DFT results

When ZrO2 in the polar orthorhombic Pca2_1 structure with Mg replacing 3.12% of the cations and O vacancies on 1.56% (compensating) and 3.12% (uncompensated) of the O sites (relaxed lattice parameters and positions (zero stress), one Zr31MgO61 SQS, no configurational averaging) is calculated with r²SCAN+rVV10, the V/N_cation is 33.69 Å^3 and the average polar anion displacement relative to the fluorite structure is 0.269 Å. We ran r²SCAN+rVV10 on (Ca, Sn)-codoped w-GaN with Ca on 8.33% and Sn on 8.33% of cation sites (fully relaxed, one Ga40Ca4Sn4N48 SQS, uniform switching through the layered hexagonal (P6_3/mmc) structure) and found that its V/N_cation at the transition state is 23.39 Å^3, its axial ratio c/a of the saddle-point configuration is 1.379 and its calculated band gap (at the transition state) is 1.3 eV.